interstitial C in a stack of amorphous HfO2 between TiN(001) electrodes, in the electrode's outer plane at interface 1, 8.6×10¹³ per cm² / hybrid DFT (HSE06) (remark: one site in one model) / Q_Bader(C): -0.76 e